First-principles data

HfTiS6 (Pm), holes
functional: r²SCAN with spin–orbit coupling
remark: The undoped crystal's own electrons and holes change the coefficient by 10 μV/K or more up to 10¹⁹ per cm³ at 900 K, and the second set's often at heavier doping and lower temperature too. Those values hang on the gap, and on giving electrons and holes the same relaxation time. r2SCAN usually makes a gap too narrow. HSE06 gives these bands a gap of 1.46 eV
maximum power factor divided by relaxation time at 300 K: 11 ×10¹⁰ W/(m K² s)
maximum power factor divided by relaxation time at 600 K: 31 ×10¹⁰ W/(m K² s)
maximum power factor divided by relaxation time at 900 K: 51 ×10¹⁰ W/(m K² s)

osmium telluride OsTe$_{2}$ (Pnnm, No. 58), conduction electrons
functional: r²SCAN with spin–orbit coupling
remark: The undoped crystal's own electrons and holes change the coefficient by 10 μV/K or more up to 10¹⁹ per cm³ at 900 K, and the second set's often at heavier doping and lower temperature too. Those values hang on the gap, and on giving electrons and holes the same relaxation time. r2SCAN usually makes a gap too narrow. HSE06 gives these bands a gap of 1.07 eV
max. power factor/τ (Seebeck magnitude ≥ 100 μV/K, T = 300 K): 5.4 ×10¹⁰ W/(m K² s)

strontium zinc arsenide SrZn$_{2}$As$_{2}$ (P$\bar{3}$m1, No. 164), conduction electrons
functional: r²SCAN with spin–orbit coupling
remark: The undoped crystal's own electrons and holes change the coefficient by 10 μV/K or more up to 10¹⁸ per cm³ at 900 K, and the second set's often at heavier doping and lower temperature too. Those values hang on the gap, and on giving electrons and holes the same relaxation time. r2SCAN usually makes a gap too narrow. HSE06 gives these bands a gap of 1.05 eV
maximum power factor divided by relaxation time at 300 K: 9.3 ×10¹⁰ W/(m K² s)
maximum power factor divided by relaxation time at 600 K: 33 ×10¹⁰ W/(m K² s)
maximum power factor divided by relaxation time at 900 K: 63 ×10¹⁰ W/(m K² s)

thulium silver telluride TmAgTe2 (P-42_1m), conduction electrons
functional: HSE
max. power factor/τ (Seebeck magnitude ≥ 100 μV/K, T = 300 K): 9.5 ×10¹⁰ W/(m K² s)
max. power factor/τ (Seebeck magnitude ≥ 100 μV/K, T = 600 K): 30 ×10¹⁰ W/(m K² s)